DFT results

Crystal & Symmetry & Case & Functional & Quadrupolar coupling constant of ⁹¹Zr [MHz] & Spin density integrated over the atom's Voronoi cell [electrons] \\
\hline
monoclinic ZrO2 & P21/c & C on O's site next to Y on Zr's site, charge +2, spin 1/2, on the O site with 3 Zr at a mean 2.09 Å, about C1 symmetry, nucleus: Zr with 6 O at 2.07 to 2.24 Å and 1 C at 2.31 Å, 2.31 Å from the atom with the most spin & r2SCAN on HSE06 geometries & 36.5 & 0.117 \\